First-principles data

| Crystal | Symmetry | Case | Theory | Remark | Principal ¹¹⁵In hyperfine coupling constant of smallest magnitude [MHz] | Indium-115 hyperfine tensor eigenvalue with the second-largest absolute value [MHz] | Largest-magnitude principal value of the ¹¹⁵In hyperfine tensor [MHz] |
|---|---|---|---|---|---|---|---|
| bixbyite In2O3 | Ia-3, cubic | Mn substitutional on In (MnIn), charge +1, spin 3/2, on the In site with 6 O at a mean 2.18 Å, about S6 symmetry, nucleus: In with 6 O at 2.12 to 2.28 Å, 3.31 Å from the atom with the most spin, mean of 6 alike | HSE | the isotropic part lacks core polarization | 30.3 | 30.4 | 34.9 |
| InGaZnO4 | P2/m, monoclinic | Al–N complex (AlGa–NO), Ga and Zn ordered in rows, charge +2, spin 1/2, on the O site with 2 Ga and 2 Zn at a mean 1.99 Å, about Cs symmetry, nucleus: In with 6 O at 2.13 to 2.23 Å, 3.02 Å from the atom with the most spin | HSE | the isotropic part lacks core polarization | -24.8 | -25.4 | -27.3 |